Calculated properties

Within PBEsol, chalcopyrite GaCuS2(110) surface (slab thickness = 11.3 Å) is found to have a γ_surf of 0.54 J m-2. Within PBEsol, the (0001) surface of α-quartz SiO2 (P3221) (10.9 Å film) is found to have a γ_surf of 2.40 J m-2. When SiO2 (quartz, P3121) is measured, the mean surface energy is 0.78 J/m² (powder). Within PET-OMAD-S (machine-learned potential), Ru2GeSi(001) surface (P2_1) (slab thickness = 9.6 Å) is found to have a γ_surf of 2.42 J m-2. The (100) surface plane of potassium zinc oxide K2Zn6O7 (P4_2/mnm) (slab thickness = 10.8 Å) was studied in PBEsol+D3, where its γ_surf equals 1.13 J m-2. Within PET-OMat-S (machine-learned potential), Ruddlesden–Popper CdCs2Cl4(100) surface (I4/mmm) (slab thickness = 13.4 Å) is found to have a γ_surf of 0.14 J m-2. Al4GeO8(001) surface (C2/m) (slab thickness = 7.6 Å) was studied in PBEsol, where its γ_surf equals 1.51 J m-2. Within PBE, the (110) surface plane of Fe-Co-Pd compound FeCo2Pd (P4mm) (slab thickness = 7.5 Å) is found to have a γ_surf of 1.97 J m-2. The (11-20) surface plane of Ni-Ag-In compound NiAgIn3 (P3m1) (slab thickness = 4.6 Å) was studied in PET-OMat-S (machine-learned potential), where its γ_surf equals 0.57 J m-2. Within PBE, wurtzite AlN(10-10) surface (P6_3mc) (slab thickness = 16.2 Å) (remark: doubtful: it includes the strain energy of another functional's geometry) is found to have a γ_surf of 2.21 J m-2. The (010) surface plane of cobalt gold silicide CoAuSi2 (Pmn2_1) (slab thickness = 11.0 Å) was studied in PBE, where its γ_surf equals 1.17 J m-2. The (100) surface plane of potassium mercury oxide K2HgO2 (I4/mmm) (slab thickness = 7.8 Å) was studied in MS2 (remark: doubtful: it includes the strain energy of another functional's geometry), where its γ_surf equals 0.44 J m-2. The (10-10) surface of Bi2Se (P-3m1) (10.8 Å film) was studied in PBEsol, where its γ_surf equals 0.41 J m-2. The (110) surface plane of Li-Rh-Ga compound Li2RhGa (F-43m) (slab thickness = 6.3 Å) was studied in MACE-MPA-0 (machine-learned potential), where its γ_surf equals 0.95 J m-2. Within r²SCAN, Ga2CO(11-20) surface (R3m) (slab thickness = 9.9 Å) (remark: doubtful: the cells may differ in a second way, such as a distortion that only some of them made, so their differences needn't come from the stated change) is found to have a γ_surf of 1.21 J m-2. The (110) surface of FeCo2Ni (P4/mmm) (5.2 Å film) was studied in vdW-DF-cx (remark: doubtful: it includes the strain energy of another functional's geometry), where its γ_surf equals 2.94 J m-2. Within PBEsol, the (001) surface plane of Ca-Bi compound CaBi2 (Cmcm) (slab thickness = 6.8 Å) is found to have a γ_surf of 0.71 J m-2. The (001) surface plane of paratellurite (TeO2) (slab thickness = 7.4 Å) was studied in CHGNet 0.3.0 (machine-learned potential), where its γ_surf equals 0.04 J m-2. Within LDA, the (001) surface of MnP-type PtGe (Pnma) (9.1 Å film) (remark: doubtful: it includes the strain energy of another functional's geometry) is found to have a γ_surf of 1.49 J m-2. Within PBE, hcp Ir(11-20) surface (P6_3/mmc) (slab thickness = 5.5 Å) is found to have a γ_surf of 2.91 J m-2. Within LDA, the (11-20) surface plane of lead silicide PbSi7 (R3m) (slab thickness = 9.9 Å) (remark: doubtful: it includes the strain energy of another functional's geometry) is found to have a γ_surf of 1.20 J m-2. Within MACE-MPA-0 (machine-learned potential), the (110) surface plane of cobalt germanide CoGe (Pm-3m) (slab thickness = 8.2 Å) is found to have a γ_surf of 0.55 J m-2. HfK4CS6(010) surface (Imm2) (slab thickness = 5.7 Å) was studied in r²SCAN, where its γ_surf equals 0.28 J m-2. Within PBE, GeTe(001) surface (Pnma) (slab thickness = 4.3 Å) is found to have a γ_surf of 0.13 J m-2. Within MACE-MPA-0 (machine-learned potential), TiO2-II(100) surface (slab thickness = 11.3 Å) is found to have a γ_surf of 1.01 J m-2. In the lab, TiO2 (rutile, P42/mnm) shows a mean surface energy of 2.2 J/m² (surface enthalpy).